[ωB97M-V without VV10//ωB97X-D3(BJ)] gaseous MoCpH(CO), name: carbonyl(cyclopentadienyl)hydridomolybdenum: total dipole moment = 4.08 D